Simulation summary

compound  space group  theory  result
Ba5MgIn4  P4/mmm  r2SCAN meta-GGA  electrons per atom (filled shells, Ba 5p) 6.0; band centre from the Fermi level (filled shells, Ba 5p) -14.09 eV; electrons per atom (filled shells, In 5s) 1.7; band centre from the Fermi level (filled shells, In 5s) -4.99 eV; electrons per atom (filled shells, In 5p) 2.7; band centre from the Fermi level (filled shells, In 5p) -0.97 eV
YCuSnSe3 (yttrium copper tin selenide)  Cmcm, No. 63  r2SCAN meta-GGA  electrons per atom (filled shells, Se 4p) 4.7; band centre from the valence band top (filled shells, Se 4p) -2.87 eV
CrOF  P2_1/c, No. 14  r²SCAN+U  electrons per atom (filled shells, Cr 3d) 4.0; band centre from the valence band top (filled shells, Cr 3d) -2.70 eV; electrons per atom (filled shells, O 2p) 5.0; band centre from the valence band top (filled shells, O 2p) -3.62 eV; electrons per atom (filled shells, F 2p) 5.6; band centre from the valence band top (filled shells, F 2p) -6.09 eV
La-Mn-Rh compound LaMn2Rh3  P6/mmm, No. 191  r2SCAN meta-GGA  electrons per atom (filled shells, La 5d) 2.2; band centre from the Fermi level (filled shells, La 5d) -2.57 eV; electrons per atom (filled shells, La 4f) 0.2; band centre from the Fermi level (filled shells, La 4f) -1.86 eV; electrons per atom (filled shells, Mn 3d) 5.5; band centre from the Fermi level (filled shells, Mn 3d) -3.09 eV
Li4Cr3Ti5O16 (lithium chromium titanium oxide)  Cm, No. 8  r²SCAN+U  electrons per atom (filled shells, Cr 3d) 4.1; band centre from the valence band top (filled shells, Cr 3d) -4.00 eV; electrons per atom (filled shells, Ti 3d) 1.9; band centre from the valence band top (filled shells, Ti 3d) -5.66 eV; electrons per atom (filled shells, O 2p) 5.0; band centre from the valence band top (filled shells, O 2p) -5.18 eV
Y4Zr3O12 (yttrium zirconium oxide)  P1, No. 1  r2SCAN meta-GGA  electrons per atom (filled shells, Y 4d) 1.2; band centre from the valence band top (filled shells, Y 4d) -2.26 eV; electrons per atom (filled shells, Zr 4d) 1.7; band centre from the valence band top (filled shells, Zr 4d) -2.75 eV; electrons per atom (filled shells, O 2p) 4.9; band centre from the valence band top (filled shells, O 2p) -1.69 eV
CoSn2O5  Cmcm  r²SCAN+U  electrons per atom (filled shells, O 2p) 5.1; band centre from the valence band top (filled shells, O 2p) -3.13 eV
La2CdO2Se2  P4_2/nmc, No. 137  r2SCAN meta-GGA  electrons per atom (filled shells, La 5d) 1.3; band centre from the valence band top (filled shells, La 5d) -2.95 eV; electrons per atom (filled shells, La 4f) 0.2; band centre from the valence band top (filled shells, La 4f) -2.10 eV; electrons per atom (filled shells, Cd 4d) 10; band centre from the valence band top (filled shells, Cd 4d) -7.95 eV
AgMo2SbO8  I-4, No. 82  r2SCAN meta-GGA  electrons per atom (filled shells, Ag 4d) 9.9; band centre from the valence band top (filled shells, Ag 4d) -0.86 eV; electrons per atom (filled shells, Mo 4d) 3.4; band centre from the valence band top (filled shells, Mo 4d) -4.90 eV; electrons per atom (filled shells, Sb 5s) 1.8; band centre from the valence band top (filled shells, Sb 5s) -6.49 eV
thallium metavanadate (TlVO3)  Pbcm, No. 57  r2SCAN meta-GGA  electrons per atom (filled shells, O 2p) 4.7; band centre from the valence band top (filled shells, O 2p) -2.19 eV
MnCrGeO6  P4_2nm, No. 102  r²SCAN+U  electrons per atom (filled shells, Mn 3d) 4.8; band centre from the valence band top (filled shells, Mn 3d) -4.35 eV; electrons per atom (filled shells, Cr 3d) 3.9; band centre from the valence band top (filled shells, Cr 3d) -3.13 eV; electrons per atom (filled shells, Ge 4s) 0.6; band centre from the valence band top (filled shells, Ge 4s) -8.14 eV
ScPd2Ga  Fm-3m  r2SCAN meta-GGA  electrons per atom (filled shells, Ga 4p) 2.5; band centre from the Fermi level (filled shells, Ga 4p) -3.10 eV